First-principles data

| Compound | System | Theory | Remark | Initial-state contribution to the Zn 1s binding energy shift from the average over Zn atoms in the defect-free film [eV] | Zn 1s BE shift (initial state only, same atom, defective minus pristine) [eV] |
|---|---|---|---|---|---|
| amorphous gallium zinc oxide with an atomic Ga:Zn ratio of 1:1 | Zn atom (bonded to 3 O; to 4 O without the defect; 1.69 Å from the defect) at an O vacancy with one H 2.4 Å away (charge -1; as H on metal; the missing O was bonded to 1 Ga and 2 Zn; the metals nearest to the vacant site are Ga at 1.4 Å, Zn at 1.6 Å, Zn at 1.7 Å, Ga at 3.3 Å and Ga at 3.4 Å) | r²SCAN | not checked against measurements; a learned potential made the glass; metals trap two of the electrons; without the cell's charged background, about 0.2 eV higher per unit of positive charge; with the core hole its sign may differ | 0.44 | 0.67 |
| amorphous In-Ga-Zn-O (In:Ga:Zn = 1:1:2) | Zn atom (bonded to 4 O; 3.50 Å from the defect) at interstitial H (charge -1; as a hydroxyl; nearest metals Ga at 2.3 Å, Zn at 2.4 Å, In at 3.0 Å, Ga at 3.1 Å and In at 3.1 Å) | r²SCAN | not checked against measurements; a learned potential made the glass; it may ionize in a larger cell; metals trap two of the electrons, and in HSE06 such forms are almost never as stable as charge +1; without the cell's charged background, about 0.2 eV higher per unit of positive charge; with the core hole its sign may differ | 0.40 | -0.08 |